(0001) surface of α-quartz SiO2 bearing 9.7 geminal silanols per nm², band of the bend of OH bonded to Si (the higher in wavenumber of 2 such; one mode per cell) at the reacting site after the step O-H* + SiMe3(NMe2) → O-SiMe3* + HNMe2, A_cell = 1.4 nm²
functional: DFT (PBEsol)
remark: not checked against measurements; the product may have lower forms; rough, from few k-points
IIR per cell (in-plane, x + y): 79 km/mol

adsorbate-free Si(001)-(2x1), band of the rock of AsH2 bonded to Si (one mode per cell) at the reacting site after the step AsH3(g) → AsH2* + H* (at the two atoms of one dimer (bare Si and bare C)), A_cell = 2.4 nm²
functional: rev-vdW-DF2
remark: not checked against measurements; the product may have lower forms
out-of-plane IR intensity per cell: 0.1 km/mol

pristine Ru(0001), band of the wag of CH2 bonded to O and Ru (one mode per cell) at the reacting site after the step OMe* → H2C=O* + H* (earlier: OMe is adsorbed alone), A_cell = 1.0 nm²
functional: r2SCAN+rVV10
remark: not checked against measurements; the product may have lower forms
out-of-plane IR intensity per cell: 0.5 km/mol

β-Si3N4(0001) surface terminated with 6.0 NH2 and 6.0 NH per nm², band of the N-H stretch of weakly hydrogen-bonded NH bonded to two Si (one mode per cell) at the reacting site after the step Ru(dmbd)(CO)3 → Ru(dmbd)(CO)2* + CO (dmbd = 2,3-dimethylbutadiene), A_cell = 1.5 nm²
functional: DFT (PBEsol)
remark: not checked against measurements; the product may have lower forms
out-of-plane IR intensity per cell: 5.4 km/mol